Computed values

* Cu2O (space group Pn-3m), Sr on Cu's site: r2SCAN Bader charge on Sr for defect charge state q = +1 1.54 e